DFT results

Calculations on a free-standing 2D crystal of TiHf2Se4Te2 in C2/m, monoclinic (1 monolayer) with rev-vdW-DF2 (remark: doubtful) yield a work function φ of 5.12 eV. Calculations on Zr3Te in P4/mmm, tetragonal with r2SCAN meta-GGA yield an enthalpy of formation of -0.49 eV per atom. Calculations on the point defect In_{Al} (3-fold site) in Al5Ba3 in P6_3/mmc, hexagonal (1 out of 20) with MS-B86bl yield a density of electronic states g(E) within roughly 0.4 eV on either side of the Fermi level of 0.436 states/eV per atom. Calculations on a neutral In vacancy (10-fold site) in Pd11Au4In9 in Cmmm (48-atom cell) with HSEsol yield a density of electronic states g(E) within roughly 0.4 eV on either side of the Fermi level of 0.294 states/eV per atom. With optB88-vdW, we obtain for the point defect Cl_{Te} in palladium ditelluride (PdTe2) in P-3m1, trigonal (1 out of 36) (remark: doubtful: it includes the strain energy of another functional's geometry) a substitution energy E_sub of -0.60 eV. With r2SCAN meta-GGA, we obtain for Pd3La3CdLi2 in Amm2, orthorhombic (remark: doubtful: it includes the strain energy of another functional's geometry) a ΔE_mix vs. P-62m LiLaPd and P-62m CdLaPd of 2.080 meV atom⁻¹. Calculations on the (100) surface of NbSr2O4 in I4/mmm, tetragonal (d_slab = 4.0 Å) with HSE06 hybrid DFT yield a calculated energy gap of 0.00 eV. Calculations on a free-standing 2D crystal of zinc indium selenide (ZnIn2Se4) in P3m1, trigonal (1 monolayer) with rVV10 (remark: doubtful) yield a work function φ of 6.35 eV. With GGA-PBEsol, we obtain for YAgS2 in P2/m a calculated largest gap near E_F of 1.743 eV and a calculated energy separation between the highest filled and lowest empty states of 1.743 eV. With r2SCAN+SOC, we obtain for the (110) surface of HfPt2Au in P4/mmm (4.9 Å film) (remark: doubtful) a density of electronic states g(E) within roughly 0.2 eV on either side of the Fermi level of 0.376 states/eV per atom. Calculations on Bi2MgBa2 in Ibam, orthorhombic with vdW-DF2 (remark: doubtful) yield a hole effective mass (harmonic mean over directions) of 0.330 m_0. Calculations on InAlB6N6P2 in C2, monoclinic with vdW-DF-cx (remark: doubtful: it includes the strain energy of another functional's geometry) yield a ΔE_mix vs. Imm2 AlB3N3P and Imm2 InB3N3P of -11.09 meV atom⁻¹. With HISS, we obtain for CuPdCa2P2 in P-6m2, hexagonal (remark: doubtful) a density of electronic states g(E) within roughly 0.4 eV on either side of the Fermi level of 0.164 states/eV per atom. Calculations on the (100) surface of RuAl2 in Fddd (10.6 Å film) with DFT-LDA yield a work function φ of 4.74 eV. Calculations on SnGe3Se3Te in R3m with SevenNet-l3i5 (machine-learned potential) yield a modulus of rigidity (Hill average) of 15.49 GPa, an E_VRH of 40.61 GPa, an elastic constant C11 of 75.47 GPa, an elastic constant C12 of 27.48 GPa, an elastic constant C13 of 27.23 GPa and an elastic constant C33 of 34.20 GPa. With HSE06 hybrid DFT, we obtain for WCoPt2 in I4/mmm a net magnetic moment μ of 0.67 μ_B/atom. Calculations on the (001) surface of OsSrO3 in C2/m, monoclinic (d_slab = 8.2 Å) with DFT-LDA yield an electron affinity χ of 3.87 eV. Calculations on potassium plumbite (K2PbO2) in P-1, triclinic with HSE06 hybrid DFT yield a unit cell dimension a of 7.349 Å, a b lattice parameter of 7.601 Å and a length of lattice vector c of 10.04 Å. With HISS, we obtain for the neutral point defect W_{i} in W2NbVO10 in P4mm, tetragonal (28 atoms/cell) (remark: doubtful) a calculated largest gap near E_F of 1.208 eV. Calculations on the (11-20) surface of SnYCsCl6 in P312, trigonal (d_slab = 10.8 Å) with HSE06 hybrid DFT (remark: doubtful: it includes the strain energy of another functional's geometry) yield a γ_surf of 0.16 J m⁻². With GGA-PBEsol, we obtain for the (010) surface of Ni2ZrMg in Amm2, orthorhombic (d_slab = 6.7 Å) a γ_surf of 1.79 J m⁻². Calculations on the point defect Si_{Ga} (site 5 of 6) in Ga6In2P7As in R3m, rhombohedral (1 out of 18) with r2SCAN+D3(BJ) (remark: doubtful) yield a calculated largest gap near E_F of 0.655 eV. With r2SCAN meta-GGA, we obtain for In7Pt2Ca in I4/mmm, tetragonal a density of electronic states g(E) within roughly 0.4 eV on either side of the Fermi level of 0.338 states/eV per atom. Calculations on GaIn3Se2S2 in P3m1, trigonal with DFT-LDA yield a calculated largest gap near E_F of 0.373 eV and a calculated energy separation between the highest filled and lowest empty states of 0.373 eV. With AM05, we obtain for the (11-20) surface of BiMnCsCl6 in P312, trigonal (d_slab = 13.7 Å) a VBM depth below vacuum of 5.69 eV. Calculations on the (110) surface of SnRh2 in Pnma, orthorhombic (d_slab = 6.7 Å) with HSE06 hybrid DFT yield a calculated energy gap of 0.00 eV. With HSE06 hybrid DFT, we obtain for Pd4WV in P4/mmm, tetragonal (remark: doubtful: it includes the strain energy of another functional's geometry) an enthalpy of formation of -0.17 eV per atom. With GGA-PBEsol, we obtain for the (11-20) surface of InMnGaF6 in P312 (8.1 Å film) a VBM depth below vacuum of 5.39 eV. With MS1, we obtain for the point defect Sn_{Sb} (site 3 of 3) in Ga6PAs2Sb3 in P1, triclinic (1 out of 6) a calculated energy separation between the highest filled and lowest empty states of 0.000 eV. Calculations on the point defect N_{S} in a sheet of tantalum disulphide (TaS2) (with 12.5% nitrogen) with GGA-PBEsol yield a density of electronic states g(E) within roughly 0.4 eV on either side of the Fermi level of 0.369 states/eV per atom. Calculations on the (010) surface of TaSrBa2O6 in C2/m, monoclinic (d_slab = 6.0 Å) with HSE06 hybrid DFT yield a calculated energy gap of 0.00 eV. Calculations on Pd2Nb10TiTa3 in Pmmm, orthorhombic with r2SCAN meta-GGA yield a D_calc of 10.33 g/cm3, a mean nearest-neighbour distance of 2.827 Å, a unit cell dimension a of 6.510 Å, a b lattice parameter of 6.530 Å, a length of lattice vector c of 6.554 Å and an average nearest-neighbor distance around Ta (CN = 8) of 2.827 Å.